DFT results

formula & case & theory & remark & a$_{iso}$(²⁷Al) [MHz] & ²⁷Al dipolar hyperfine coupling b (A$_∥$ = a$_{iso}$ + 2b) [MHz] \\
\hline
corundum (Al$_2$O$_3$) & Ni interstitial (Ni$_{\mathrm{i}}$), charge +1, spin 1/2, about Ci symmetry, nucleus: Al with 6 O at 1.84 to 1.99 Å, 3.68 Å from the atom with the most spin, mean of 2 alike & DFT-HSE06 & the isotropic part lacks core polarization & 3.54 & 0.62 \\
AlN & B dopant on an Al site complexed with a Ga dopant on an Al site (BAl–GaAl), charge +1, spin 1/2, about C1 symmetry, nucleus: Al with 4 N at 1.86 to 1.88 Å, 1.88 Å from the atom with the most spin, the higher in isotropic coupling's size of 2 such & DD-PBE0 on HSE06 geometries & the isotropic part lacks core polarization & -28.1 & 1.23 \\